When tetragonal MnRh2Pb4 (P4/mmm) is calculated with MACE-MPA-0 (machine-learned potential) (remark: not the ground state), the volume per atom is 22.4 Å^3/atom.

When rhombohedral CaPd4O8 (R-3m) (+3% (0001) biaxial strain) is calculated with MACE-MPA-0 (machine-learned potential), the volume per atom is 14.9 Å^3/atom.